Calculated properties

r²SCAN predicts that V_O near the a-Al2O3/a-SiO2 interface (3.7 Å from interface 1 in a-Al2O3, coordinated by 3 Al) (remark: one site in one model; includes a wider rearrangement of the stack; not converged with the cell's size; a lower structure may be missing; the same calculation in HSE06 missed its lab check) has a thermodynamic charge-state transition energy (+2/0) measured from the valence band top of amorphous Al2O3 of 2.60 eV.
r²SCAN+SOC predicts that NaAuGe in Imm2 (r2SCAN-optimized geometry with lattice parameters a < b < c) has a G/A (ballistic) across (001) of 0.383 ×10¹⁵ S/m², a G/A (ballistic) across (100) of 0.511 ×10¹⁵ S/m², a G/A (ballistic) across (010) of 0.268 ×10¹⁵ S/m², a G/A (ballistic) across (110) of 0.452 ×10¹⁵ S/m², a G/A (ballistic) across (101) of 0.488 ×10¹⁵ S/m² and a G/A (ballistic) across (011) of 0.334 ×10¹⁵ S/m².
ωB97M(2)//PBE0-D3(BJ) predicts that the gas-phase reaction Ta(NtBu)(NEt2)3 + HF → Ta(NtBu)F(NEt2)2 + HNEt2 (remark: not checked against measurements) has a reaction enthalpy at 298 K of -87.5 kJ mol⁻¹.
HSE06+rVV10 on r²SCAN+rVV10 geometries predicts that lone Ca atom on a substrate-free h-BN monolayer having a single vacancy at an N site (at its adsorption site for approach from above, sheet supercell of 71 atoms) has a top filled electronic level, measured from the vacuum level on the side where the atom sits of -3.55 eV and an absolute LUMO level on the vacuum scale, atom side of -2.39 eV.
transition-state theory on rev-vdW-DF2//r²SCAN+rVV10 predicts that the reaction O-MoCl4* + BH3 → O-MoHCl3* + BH2Cl (ligand swap with a co-reactant; following O-H* + MoCl5 → O-MoCl4* + HCl; the grafted Mo is bonded to one O of the surface) on α-cristobalite SiO2(101) surface with a single-silanol density of 4.9 nm⁻² (cell cross-section 1.63 nm² parallel to the surface) (remark: not checked against measurements; the products lie above the transition state) has a log₁₀ of the rate of crossing the barrier from the gas, per free site, in s⁻¹, at p = 1 Torr and T = 200 °C of 4.3, a log₁₀ of the rate of crossing the barrier from the gas, per free site, in s⁻¹, at p = 1 Torr and T = 300 °C of 4.0, a log₁₀ of the rate of crossing the barrier from the gas, per free site, in s⁻¹, at p = 1 Torr and T = 400 °C of 3.8, a log10 of the surface reaction rate constant in s⁻¹, starting from the adsorbed state, at 100 °C of 4.6, a log10 of the surface reaction rate constant in s⁻¹, starting from the adsorbed state, at 200 °C of 6.5 and a log10 of the surface reaction rate constant in s⁻¹, starting from the adsorbed state, at 300 °C of 7.8.
HSE06 on r²SCAN+rVV10 geometries gives a vacuum-separated HfO2 (011) slab containing 8 cation planes and constructed from the non-centrosymmetric orthorhombic structure (space group Pca2_1) (polar axis: c, adsorbate: O as peroxide, atoms added per face per cell: 1, cell area: 37 Å²) (remark: this method missed its lab check; it may have no barrier to the lower form; only metastable; the k-mesh can miss a band edge) an ionization energy from the bulk VBM at the positive polar surface of 6.65 eV and an IE from the bulk valence band edge (P⁻ face) of 7.91 eV.
GGA-PBEsol gives the A step (close-packed, with a square microfacet) on the N-ended (111) surface of TiN in Fm-3m (stepped (112) surface, 6.9 Å terraces separated by unreconstructed monolayer-high steps, edge termination favored by PBEsol at the middle of the chemical potential range, least coordinated site N with 3 neighbors, 0.33 N atoms per period short of the bulk-plus-terrace count, mean value for N atoms having 3 neighbors in a 2.53 Å radius) a z − z_bulk (z along the outward normal of the vicinal surface) of -0.20 angstrom and a mean bond-length relaxation (d − d_bulk)/d_bulk of -9.3 %.
r²SCAN ΔSCF on r²SCAN+rVV10 geometries gives an N atom (bonded to 2 C and Ta; N-C 1.45 Å, N-Ta 2.08 Å) of intact adsorbed Ta(NMe2)5 on clean (111) surface of iridium (θ = 0.98 nm⁻²) (remark: not checked against measurements; partly dissociated, with a bond stretched by over 18%) an initial-state part of the N 1s shift (relative to N bonded to 2 C and Ta in gaseous Ta(NMe2)5, 1.45, 1.45 and 2.04 Å from its heavy neighbours, after adding the adsorbate-free surface's work function) of 2.08 eV.
harmonic transition-state theory on RPBE//rev-vdW-DF2 predicts that the reaction C2H5* → CH3CH* + H* on Si-terminated CoSi2(111) has a log10 k_fwd (s⁻¹) at 200 °C of 5.2, a log10 k_fwd (s⁻¹) at 300 °C of 6.5, a log10 k_fwd (s⁻¹) at 400 °C of 7.3 and a log10(k_rev/s⁻¹) at 300 °C, per site at unit coverages of 9.7.
LAK on r²SCAN geometries gives an O atom (bonded to 3 In and 1 Zn at 1.96 to 2.28 Å) in a-InGaZnO4 (low density, 5.53 g/cc) (quenched structure 2, no defects) (remark: such values missed their lab check; a learned potential made the glass) a ¹⁷O quadrupolar coupling constant C_Q of 2.50 MHz.
PBE0-D3(BJ)//ωB97X-D3(BJ) gives the gas-phase ion-pair formation e⁻ + HfF(NMe2)3 → Hf(NMe2)3⁺ + F⁻ + e⁻ (remark: not checked against measurements) a 0 K thermochemical threshold energy of 8.93 eV.
HSE06 on r²SCAN geometries predicts that an O atom (bonded to 3 In; 3.67 Å from the defect) at an O vacancy (charge 0; the missing O was bonded to 4 In; nearest metals In at 2.1 Å, In at 2.2 Å, In at 2.6 Å, In at 2.7 Å and Zn at 3.3 Å) in amorphous indium zinc oxide with an atomic In:Zn ratio of 5:1 (remark: such values missed their lab check; a learned potential made the glass; the structure isn't a minimum in HSE06) has a ¹⁷O quadrupolar coupling constant C_Q of 5.64 MHz.